Calculated properties

crystal; case; theory; remark; result
amorphous oxide of Ga and Zn in the atomic ratio 5:1; "O atom (bonded to 2 Ga and 2 Zn; to 2 Ga and 1 Zn without the defect; 2.45 Å from the defect) at interstitial H (charge -1; as a hydroxyl; nearest metals Zn at 2.5 Å, Ga at 2.5 Å, Ga at 2.5 Å, Ga at 2.6 Å and Ga at 2.8 Å)"; HSE06 on r²SCAN geometries; "such values missed their lab check; a learned potential made the glass; metals trap two of the electrons; includes a lasting rearrangement of the glass"; electric quadrupole coupling constant C_Q of the O-17 nucleus -3.16 MHz
amorphous In2O3; "O atom (bonded to 3 In; 3.79 Å from the defect) at interstitial H (charge -1; as a hydroxyl; nearest metals In at 2.5 Å, In at 2.6 Å, In at 2.8 Å, In at 2.8 Å and In at 3.0 Å)"; r2SCAN; "such values missed their lab check; a learned potential made the glass; it may ionize in a larger cell; metals trap two of the electrons, and in HSE06 such forms are almost never as stable as charge +1; includes a lasting rearrangement of the glass"; "electric quadrupole coupling constant C_Q of the O-17 nucleus 3.25 MHz; electric-field-gradient (EFG) asymmetry η 0.73"
amorphous oxide of In and Ga in the atomic ratio 1:5; O atom (bonded to 2 In and 1 Ga at 1.85 to 2.21 Å), defect-free, melt-quenched sample 5; r²SCAN with semicore states; "such values missed their lab check; a learned potential made the glass"; electric quadrupole coupling constant C_Q of the O-17 nucleus 5.75 MHz
amorphous Ga2O3; "O atom (bonded to 3 Ga; 3.14 Å from the defect) at an O vacancy holding two H (charge +2; as one H on metal and a hydroxyl; the missing O was bonded to 3 Ga; nearest metals Ga at 1.8 Å, Ga at 1.8 Å, Ga at 2.3 Å, Ga at 2.9 Å and Ga at 3.3 Å)"; LAK on r²SCAN geometries; "such values missed their lab check; a learned potential made the glass"; electric quadrupole coupling constant C_Q of the O-17 nucleus 4.17 MHz
amorphous In-Ga-Zn-O (In:Ga:Zn = 1:1:2); "O atom (bonded to 2 In, 1 Ga and 1 Zn; 2.92 Å from the defect) at interstitial H (charge -1; as H on metal; nearest metals Zn at 1.8 Å, Zn at 1.8 Å, Zn at 2.5 Å, Zn at 2.7 Å and In at 3.0 Å)"; LAK on r²SCAN geometries; "such values missed their lab check; a learned potential made the glass; usually not the lowest form at this charge"; electric quadrupole coupling constant C_Q of the O-17 nucleus 2.67 MHz
amorphous In-Zn oxide (In:Zn = 1:5); O atom (bonded to 4 Zn at 1.97 to 2.04 Å), defect-free, quenched sample 6; r²SCAN with semicore states; "such values missed their lab check; a learned potential made the glass"; electric quadrupole coupling constant C_Q of the O-17 nucleus 2.71 MHz
amorphous In-Zn oxide (In:Zn = 2:1); "O atom (bonded to 3 In; 3.07 Å from the defect) at an O vacancy (charge +2; the missing O was bonded to 3 In and 1 Zn; nearest metals Zn at 2.1 Å, In at 2.4 Å, In at 2.5 Å, In at 3.0 Å and Zn at 3.7 Å)"; HSE06 on r²SCAN geometries; "such values missed their lab check; a learned potential made the glass; includes a lasting rearrangement of the glass"; electric quadrupole coupling constant C_Q of the O-17 nucleus 3.94 MHz
amorphous oxide of In and Ga in the atomic ratio 1:2; O atom (bonded to 2 In and 1 Ga at 1.82 to 2.19 Å), defect-free, melt-quenched sample 6; LAK on r²SCAN geometries; "such values missed their lab check; a learned potential made the glass"; electric quadrupole coupling constant C_Q of the O-17 nucleus 5.14 MHz
amorphous In-Ga-Zn-O (In:Ga:Zn = 2:1:3); "O atom (bonded to 1 In, 1 Ga and 1 Zn; 3.00 Å from the defect) at an O vacancy holding one H (charge -1; as H on metal; the missing O was bonded to 2 In and 2 Zn; nearest metals In at 1.4 Å, In at 2.3 Å, Zn at 2.4 Å, Zn at 3.1 Å and Zn at 3.1 Å)"; LAK on r²SCAN geometries; "such values missed their lab check; a learned potential made the glass; it may ionize in a larger cell; metals trap two of the electrons, and in HSE06 such forms are almost never as stable as charge +1"; electric quadrupole coupling constant C_Q of the O-17 nucleus 4.49 MHz
amorphous oxide of In and Zn in the atomic ratio 1:2; "O atom (bonded to 2 In and 2 Zn; 3.79 Å from the defect) at interstitial H (charge +1; as a hydroxyl; nearest metals Zn at 2.2 Å, Zn at 2.5 Å, In at 2.6 Å, In at 2.6 Å and In at 2.8 Å)"; HSE06 on r²SCAN geometries; "such values missed their lab check; a learned potential made the glass"; electric quadrupole coupling constant C_Q of the O-17 nucleus 3.31 MHz
amorphous In-Ga-Zn-O (In:Ga:Zn = 1:4:1); "O atom (bonded to 2 Ga and 1 Zn; 3.89 Å from the defect) at an O vacancy (charge +2; the missing O was bonded to 2 Ga and 1 Zn; nearest metals Zn at 2.0 Å, Ga at 2.4 Å, Ga at 3.0 Å, Zn at 3.5 Å and In at 3.6 Å)"; r2SCAN; "such values missed their lab check; a learned potential made the glass"; "electric quadrupole coupling constant C_Q of the O-17 nucleus 5.76 MHz; electric-field-gradient (EFG) asymmetry η 0.50"
amorphous In-Zn oxide (In:Zn = 5:1); "O atom (bonded to 4 In; to 3 In without the defect; 2.66 Å from the defect) at interstitial H (charge -1; as a hydroxyl; nearest metals In at 2.5 Å, In at 2.6 Å, In at 2.6 Å, In at 2.8 Å and In at 2.9 Å)"; HSE06 on r²SCAN geometries; "such values missed their lab check; a learned potential made the glass; it may ionize in a larger cell; metals trap two of the electrons, and in HSE06 such forms are almost never as stable as charge +1; the sign means little, as η is near 1"; electric quadrupole coupling constant C_Q of the O-17 nucleus 1.19 MHz
amorphous oxide of Ga and Zn in the atomic ratio 1:1; "O atom (bonded to 1 Ga and 2 Zn; 3.38 Å from the defect) at interstitial H (charge -1; as a hydroxyl; nearest metals Zn at 2.2 Å, Zn at 2.4 Å, Ga at 2.5 Å, Ga at 3.0 Å and Ga at 3.0 Å)"; LAK on r²SCAN geometries; "such values missed their lab check; a learned potential made the glass; metals trap two of the electrons; includes a lasting rearrangement of the glass"; electric quadrupole coupling constant C_Q of the O-17 nucleus 4.50 MHz
amorphous In-Ga-Zn-O (In:Ga:Zn = 4:1:1); "O atom (bonded to 2 In and 1 Ga; 3.18 Å from the defect) at an O vacancy (charge 0; the missing O was bonded to 4 In; nearest metals In at 2.0 Å, In at 2.1 Å, In at 2.5 Å, In at 2.7 Å and Ga at 3.4 Å)"; r2SCAN; "such values missed their lab check; a learned potential made the glass"; "electric quadrupole coupling constant C_Q of the O-17 nucleus 5.43 MHz; electric-field-gradient (EFG) asymmetry η 0.19"
amorphous oxide of In and Ga in the atomic ratio 2:1; "O atom (bonded to 1 In and 2 Ga; 3.05 Å from the defect) at interstitial H (charge -1; as a hydroxyl; nearest metals Ga at 2.5 Å, In at 2.7 Å, In at 2.8 Å, In at 3.0 Å and In at 3.1 Å)"; LAK on r²SCAN geometries; "such values missed their lab check; a learned potential made the glass; it may ionize in a larger cell; metals trap two of the electrons, and in HSE06 such forms are almost never as stable as charge +1; includes a lasting rearrangement of the glass"; electric quadrupole coupling constant C_Q of the O-17 nucleus 5.49 MHz
amorphous Ga-Zn oxide (Ga:Zn = 2:1); "O atom (bonded to 1 Ga and 2 Zn; to 1 Ga and 3 Zn without the defect; 2.80 Å from the defect) at an O vacancy holding one H (charge -1; as H on metal; the missing O was bonded to 2 Ga and 1 Zn; nearest metals Zn at 1.8 Å, Ga at 1.8 Å, Ga at 2.4 Å, Ga at 3.0 Å and Ga at 3.2 Å)"; LAK on r²SCAN geometries; "such values missed their lab check; a learned potential made the glass; it may ionize in a larger cell; metals trap two of the electrons"; electric quadrupole coupling constant C_Q of the O-17 nucleus 3.85 MHz
amorphous In-Ga oxide (In:Ga = 3:1); "O atom (bonded to 4 In; 3.89 Å from the defect) at an O vacancy holding two H (charge 0; as two H on metals; the missing O was bonded to 2 In and 2 Ga; nearest metals Ga at 1.8 Å, In at 2.3 Å, Ga at 2.5 Å, In at 2.6 Å and Ga at 3.5 Å)"; LAK on r²SCAN geometries; "such values missed their lab check; a learned potential made the glass"; electric quadrupole coupling constant C_Q of the O-17 nucleus -1.74 MHz
amorphous Ga-Zn oxide (Ga:Zn = 1:2); "O atom (bonded to 1 Ga and 2 Zn; 3.11 Å from the defect) at interstitial H (charge +1; as a hydroxyl; nearest metals Zn at 2.3 Å, Zn at 2.5 Å, Ga at 2.6 Å, Zn at 2.8 Å and Ga at 2.9 Å)"; r2SCAN; "such values missed their lab check; a learned potential made the glass; includes a lasting rearrangement of the glass"; "electric quadrupole coupling constant C_Q of the O-17 nucleus 5.53 MHz; electric-field-gradient (EFG) asymmetry η 0.08"
amorphous In-Ga-Zn-O (In:Ga:Zn = 3:2:1); "O atom (bonded to 2 In and 1 Ga; to 2 In, 1 Ga and 1 Zn without the defect; 3.51 Å from the defect) at interstitial H (charge +1; as a hydroxyl; nearest metals Zn at 2.4 Å, Ga at 2.5 Å, Zn at 2.5 Å, In at 2.9 Å and In at 3.1 Å)"; HSE06 on r²SCAN geometries; "such values missed their lab check; a learned potential made the glass"; electric quadrupole coupling constant C_Q of the O-17 nucleus 4.20 MHz
amorphous oxide of In and Zn in the atomic ratio 1:3; "O atom (bonded to 2 In and 2 Zn; 3.59 Å from the defect) at an O vacancy (charge +2; the missing O was bonded to 1 In and 4 Zn; nearest metals Zn at 2.0 Å, Zn at 2.1 Å, Zn at 2.3 Å, In at 2.4 Å and Zn at 3.0 Å)"; r2SCAN; "such values missed their lab check; a learned potential made the glass; includes a lasting rearrangement of the glass; the sign means little, as η is near 1"; "electric quadrupole coupling constant C_Q of the O-17 nucleus 1.06 MHz; electric-field-gradient (EFG) asymmetry η 0.91"
low-density a-InGaZnO4 (ρ = 5.24 g/cm³); "O atom (bonded to 1 In, 1 Ga and 1 Zn; 3.12 Å from the defect) at an O vacancy with one H 3.7 Å away (charge -1; as H on metal; the missing O was bonded to 1 In and 2 Zn; the metals nearest to the vacant site are In at 1.7 Å, Zn at 1.8 Å, Zn at 1.9 Å, Zn at 2.5 Å and Zn at 3.2 Å)"; HSE06 on r²SCAN geometries; "such values missed their lab check; a learned potential made the glass; metals trap two of the electrons, and in HSE06 such forms are almost never as stable as charge +1"; electric quadrupole coupling constant C_Q of the O-17 nucleus 4.93 MHz
amorphous oxide of In and Zn in the atomic ratio 1:1; "O atom (bonded to 2 In and 2 Zn; 3.27 Å from the defect) at an O vacancy holding one H (charge +1; as H on metal; the missing O was bonded to 1 In and 2 Zn; nearest metals Zn at 1.7 Å, Zn at 1.9 Å, In at 2.2 Å, Zn at 3.3 Å and Zn at 3.5 Å)"; LAK on r²SCAN geometries; "such values missed their lab check; a learned potential made the glass"; electric quadrupole coupling constant C_Q of the O-17 nucleus -1.62 MHz
amorphous In-Ga oxide (In:Ga = 1:1); "O atom (bonded to 1 In and 2 Ga; 2.47 Å from the defect) at interstitial H (charge -1; as a hydroxyl; nearest metals Ga at 2.4 Å, In at 2.5 Å, In at 2.6 Å, Ga at 3.1 Å and In at 3.2 Å)"; r2SCAN; "such values missed their lab check; a learned potential made the glass; metals trap two of the electrons, and in HSE06 such forms are almost never as stable as charge +1; includes a lasting rearrangement of the glass"; "electric quadrupole coupling constant C_Q of the O-17 nucleus 4.51 MHz; electric-field-gradient (EFG) asymmetry η 0.37"
amorphous In-Ga-Zn-O (In:Ga:Zn = 10:1:1); "O atom (bonded to 4 In; 2.72 Å from the defect) at interstitial H (charge -1; as a hydroxyl; nearest metals Zn at 2.5 Å, In at 2.6 Å, In at 2.8 Å, In at 2.9 Å and In at 3.3 Å)"; r2SCAN; "such values missed their lab check; a learned potential made the glass; it may ionize in a larger cell; metals trap two of the electrons, and in HSE06 such forms are almost never as stable as charge +1; the sign means little, as η is near 1"; "electric quadrupole coupling constant C_Q of the O-17 nucleus -3.22 MHz; electric-field-gradient (EFG) asymmetry η 0.91"
amorphous In-Ga-Zn-O (In:Ga:Zn = 1:3:2); O atom (bonded to 2 Ga and 1 Zn at 1.81 to 2.01 Å), defect-free, melt-quenched sample 6; LAK on r²SCAN geometries; "such values missed their lab check; a learned potential made the glass"; electric quadrupole coupling constant C_Q of the O-17 nucleus 5.88 MHz
amorphous In-Ga-Zn-O (In:Ga:Zn = 3:1:1); "O atom (bonded to 1 In and 2 Ga; 2.80 Å from the defect) at interstitial H (charge +1; as a hydroxyl; nearest metals In at 2.5 Å, Ga at 2.6 Å, In at 2.7 Å, In at 2.7 Å and In at 2.7 Å)"; LAK on r²SCAN geometries; "such values missed their lab check; a learned potential made the glass"; electric quadrupole coupling constant C_Q of the O-17 nucleus 4.76 MHz